Calculated properties

With DFT-HSE06, we obtain for Li₂BeTeBr₂ [R3m] a calculated least direct gap of 4.02 eV.
With DFT-r2SCAN, we obtain for CaBe₂(BO₃)₂ [Fddd] a magnetic moment of 0.00 μB per atom.
Calculations on Rb2NaScSb2 [P-4m2] with DFT-r2SCAN yield a formation energy of -0.76 eV per atom.
With DFT-HSE06, we obtain for NaLiTiO3 [C2] a calculated band gap of 4.96 eV.